{"formula": "a single Ag adatom on Ru(0001)", "xc": "DFT (PBEsol)", "remark": "the same calculation in r2SCAN+rVV10 missed its lab check on barriers", "hopping diffusion barrier in the easiest direction [eV]": 0.075}
{"formula": "isolated Co adatom on Ta(110) with 25% Al in the top layer", "xc": "RPBE", "remark": "not checked against measurements; the added element's arrangement is assumed", "hopping diffusion barrier in the easiest direction [eV]": 0.852, "barrier for exchange with a surface atom [eV]": 0.959}
{"formula": "a single Mo adatom on Cu(100) with Ge in a quarter of its top layer", "xc": "r2SCAN+rVV10", "remark": "not checked against measurements; the adatom is metastable, as it's lower once it enters or rearranges the surface; the added element's arrangement is assumed", "hopping diffusion barrier in the easiest direction [eV]": 0.478, "barrier for exchange with a surface atom [eV]": 0.447}
{"formula": "Ir/W(110) (single adatom, 3% biaxial compression)", "xc": "r2SCAN+rVV10", "remark": "not checked against measurements", "hopping diffusion barrier in the easiest direction [eV]": 0.987}
{"formula": "single Mo adatom on Mo(110) under 3% biaxial tensile strain", "xc": "RPBE", "remark": "not checked against measurements", "hopping diffusion barrier in the easiest direction [eV]": 0.573}
{"formula": "F/Ir(111) (single adatom)", "xc": "DFT (PBEsol)", "remark": "the same calculation in r2SCAN+rVV10 missed its lab check on barriers", "hopping diffusion barrier in the easiest direction [eV]": 0.279}
{"formula": "a single Ge adatom on Co(0001)", "xc": "r2SCAN+rVV10", "remark": "this method missed its lab check on barriers", "hopping diffusion barrier in the easiest direction [eV]": 0.117}
{"formula": "individual Ti atom on an uncovered TiN(100) substrate", "xc": "RPBE", "remark": "the same calculation in r2SCAN+rVV10 missed its lab check on barriers; the program warned about an electronic state", "hopping diffusion barrier in the easiest direction [eV]": 0.289}